Computed values

With r2SCAN+rVV10, we obtain for an F atom (bonded to Hf) of intact adsorbed HfF4 on (0001) surface of 4H-SiC with every top-layer Si atom terminated by a single OH (1.02 nm⁻² coverage) (remark: an idealized termination) an internuclear distance of the fluorine-hafnium bond of 1.89 Å and a vertical position with respect to the top non-H surface atom prior to adsorption of 3.6 Å.
Calculations on a surface F atom (bonded to Hf of the adsorbate; level with the adsorbate-free surface's top heavy atom) beside reacted HfCl4 (split into Cl3Hf (on F, O and Zn) and Cl (on Zn)) on fluorinated wurtzite ZnO(10-10), with 11.9 F per nm² (0.75 nm⁻² coverage) with r2SCAN+rVV10 (remark: the surface is metastable, as it has a lower form; other products may be lower) yield a surface–adsorbate F–Hf bond length of 1.94 Å.
With r2SCAN+rVV10, we obtain for an F atom (bonded to Hf; one of 2 alike) of intact adsorbed HfF4 on O-precovered Ru(0001) (0.25 ML, hcp sites, 2×2) (0.99 nm⁻² coverage) an internuclear distance of the fluorine-hafnium bond of 1.90 Å and a vertical position with respect to the top non-H surface atom prior to adsorption of 2.1 Å.
Calculations on a pair made of a silicon vacancy defect and substitutional fluorine on the oxygen site in zircon-type hafnium orthosilicate (Cs-symmetric defect, net charge -3) with PBEsol at r2SCAN's lattice yield a length of the shortest F–Hf bond at the defect center of 2.029 Å.
With r2SCAN+rVV10, we obtain for a surface F atom (bonded to Hf; 0.5 Å below the adsorbate-free surface's top heavy atom) beside intact adsorbed EtOH on fluorinated m-HfO₂(1̄11) at a coverage of 18.3 F atoms nm⁻² (0.76 nm⁻² coverage) (remark: the surface is metastable, as it has a lower form; a bond of the surface opens) an internuclear distance of the fluorine-hafnium bond of 1.91 Å.